Calculated properties

Sc6Ti2O13 in Amm2 / r2SCAN / electronic dielectric constant: 4.25 / lowest Γ-point optical vibrational wavenumber: 80 1/cm / max. Gamma-point phonon frequency (incl. LO/TO splitting): 837 1/cm / average frequency of the IR-active modes: 197 1/cm